unsupported (110) nanosheet of 4 cation layers taken from the Pbcn polymorph of TiO₂ (isostructural with α-PbO₂), bare slab, Miller indices for a 4.5 × 5.5 × 4.9 Å cell; LDA on r2SCAN+rVV10 geometries (remark: not checked against measurements; these methods wrongly put other TiO2 phases below rutile); ΔE vs. bulk rutile (P42/mnm) 294.5 meV per cation; energy of the parent bulk crystal relative to bulk rutile (P42/mnm) -28.2 meV per cation